First-principles data

Pd2NiCd (space group Pmm2, #25), fixed Pd2NiZn cell; PBEsol; calculated band-gap energy 0.00 eV
VCoNiSi3 (space group R3m, #160); PET-OMat-S (machine-learned potential); ΔH_f -0.43 eV/atom
CuAu-ordered Ga0.5Al0.5As, +2% axial strain along [001] at fixed cross-section; LDA (remark: doubtful); static dielectric constant ε_0 13.8
H12CrP4Cl2I (space group C2/m, #12); PET-OMat-S (machine-learned potential); lowest optical phonon frequency at Γ (imaginary shown as negative) 24.65 cm⁻¹